First-principles data

IrPrH6 (01-12) (No. 166) / DFT (r2SCAN) (remark: 4f levels left out) / ionisation energy 6.30 eV
yttrium pyrogermanate (Y2Ge2O7) (No. 12), (110)-oriented surface / DFT (r2SCAN) / ionisation energy 6.80 eV